Simulation summary

According to CCSD(T)//ωB97X-D3(BJ), the gas-phase dissociative electron attachment e⁻ + GaClI → GaCl⁻ + I (remark: not checked against measurements) has a thermodynamic threshold (T = 0 K) of 0.61 eV. At the r2SCAN-D4//ωB97X-D3(BJ) level, the gas-phase dissociative electron attachment e⁻ + Mo(MeCp)(CO)2 → Mo(CO)2⁻ + MeCp (remark: not checked against measurements) shows a thermodynamic threshold (T = 0 K) of 2.77 eV. At the PBE0-D3(BJ)//ωB97X-D3(BJ) level, dissociative electron ionisation of an isolated CH2FI molecule giving neutral CH2I, F⁺ and 2 outgoing electrons shows a thermodynamic threshold (T = 0 K) of 21.94 eV. At the ωB97M-V//ωB97X-D3(BJ) level, the gas-phase dissociative ionization e⁻ + CuCp(py) → Cu(py) + Cp⁺ + 2 e⁻ (py: pyridine) (remark: not checked against measurements) shows a thermodynamic threshold (T = 0 K) of 11.65 eV. According to PBE0-D3(BJ)//ωB97X-D3(BJ), the gas-phase dissociative ionization e⁻ + SiF2(OEt) → SiF2 + OEt⁺ (rearranged) + 2 e⁻ (remark: not checked against measurements) has a thermodynamic threshold (T = 0 K) of 9.23 eV. According to PBE0-D3(BJ)//ωB97X-D3(BJ), the dissociative attachment process e + HfOF2 → O⁻ + HfF2 in the gas phase (remark: not checked against measurements; the spin-orbit correction may lower a closed shell slightly too much) has a thermodynamic threshold (T = 0 K) of 5.49 eV. At the CCSD(T)//ωB97X-D3(BJ) level, the gas-phase dissociative ionization e⁻ + disilazane → SiH3NHSiH2⁺ + H + 2 e⁻ (remark: not checked against measurements) shows a thermodynamic threshold (T = 0 K) of 10.46 eV. According to r2SCAN-D4//ωB97X-D3(BJ), the gas-phase ion-pair formation e⁻ + RuMeCl → RuCl⁺ + CH3⁻ + e⁻ (remark: not checked against measurements; a ground state's spin is unsure) has a thermodynamic threshold (T = 0 K) of 10.47 eV. According to B2GP-PLYP-D3(BJ)//ωB97X-D3(BJ), the gas-phase dissociative ionization e⁻ + Ru(allyl)Cl(CO)2 → Ru(allyl)Cl(CO) + CO⁺ + 2 e⁻ (remark: not checked against measurements) has a thermodynamic threshold (T = 0 K) of 15.24 eV. According to r2SCAN-D4//ωB97X-D3(BJ), dissociative electron ionisation of an isolated AsOF2 molecule giving neutral AsF2, O⁺ and 2 outgoing electrons (remark: not checked against measurements) has a thermodynamic threshold (T = 0 K) of 17.30 eV. At the PBE0-D3(BJ)//ωB97X-D3(BJ) level, the gas-phase dissociative ionization e⁻ + tBu-amd → CH3C(N)NC(CH3)3⁺ (rearranged) + tBu + 2 e⁻ (parent molecule: the neutral radical of the N,N'-di-tert-butylacetamidinato ligand) (remark: not checked against measurements) shows a thermodynamic threshold (T = 0 K) of 8.44 eV. At the ωB97M-V//ωB97X-D3(BJ) level, the gas-phase dissociative electron attachment e⁻ + GaBr3(OMe2) → GaBr2(OMe2) + Br⁻ (remark: not checked against measurements) shows a thermodynamic threshold (T = 0 K) of 0.46 eV. At the ωB97M-V//ωB97X-D3(BJ) level, the dissociative attachment process e + CHF2Br → H⁻ + CF2Br in the gas phase (remark: not checked against measurements) shows a thermodynamic threshold (T = 0 K) of 3.51 eV. According to r2SCAN-D4//ωB97X-D3(BJ), the gas-phase dissociative ionization e⁻ + Li(Me-amd) → Li⁺ + Me-amd + 2 e⁻ (Me-amd: N,N'-dimethylacetamidinato) (remark: not checked against measurements) has a thermodynamic threshold (T = 0 K) of 8.92 eV. According to r2SCAN-D4//ωB97X-D3(BJ), the gas-phase dissociative electron attachment e⁻ + GaCl2(NEtMe) → GaCl(NEtMe) + Cl⁻ (remark: not checked against measurements) has a thermodynamic threshold (T = 0 K) of 0.70 eV. At the r2SCAN-D4//ωB97X-D3(BJ) level, the gas-phase dissociative electron attachment e⁻ + HfCl2(OtBu) → HfCl2⁻ + OtBu (remark: not checked against measurements) shows a thermodynamic threshold (T = 0 K) of 4.23 eV. At the CCSD(T)//ωB97X-D3(BJ) level, H-atom loss on electron ionization of gaseous FeH(CO)2 (products: Fe(CO)2⁺ + H + 2 e⁻) (remark: not checked against measurements; a ground state's spin is unsure) shows a thermodynamic threshold (T = 0 K) of 8.87 eV. At the CCSD(T)//ωB97X-D3(BJ) level, the EI fragmentation of gaseous Li(O2CH) to Li⁺ (Li(O2CH) + e⁻ → Li⁺ + O2CH + 2e⁻) (remark: not checked against measurements) shows a thermodynamic threshold (T = 0 K) of 10.84 eV. According to PBE0-D3(BJ)//ωB97X-D3(BJ), the dissociative attachment process e + BBr3 → Br⁻ + BBr2 in the gas phase (remark: not checked against measurements) has a thermodynamic threshold (T = 0 K) of 0.93 eV. At the r2SCAN-D4//ωB97X-D3(BJ) level, dissociative electron ionisation of an isolated SnBr3I molecule giving neutral SnBr3, I⁺ and 2 outgoing electrons (remark: not checked against measurements) shows a thermodynamic threshold (T = 0 K) of 12.63 eV. According to ωB97M-V//ωB97X-D3(BJ), the gas-phase ion-pair formation e⁻ + SnCl2(OEt) → SnCl2⁻ + OEt⁺ (rearranged) + e⁻ (remark: not checked against measurements) has a thermodynamic threshold (T = 0 K) of 5.95 eV. At the CCSD(T)//ωB97X-D3(BJ) level, C⁺ production in the gas phase through e⁻ + CF → C⁺ + F + 2e⁻ (remark: not checked against measurements) shows a thermodynamic threshold (T = 0 K) of 16.81 eV. According to r2SCAN-D4//ωB97X-D3(BJ), the gas-phase dissociative ionization e⁻ + C2H3 → CH2C⁺ + H + 2 e⁻ (parent molecule: vinyl radical) (remark: not checked against measurements) has a thermodynamic threshold (T = 0 K) of 14.76 eV. At the r2SCAN-D4//ωB97X-D3(BJ) level, the gas-phase dissociative electron attachment e⁻ + SiMe2(vinyl) → SiMe2⁻ + C2H3 (remark: not checked against measurements) shows a thermodynamic threshold (T = 0 K) of 2.59 eV.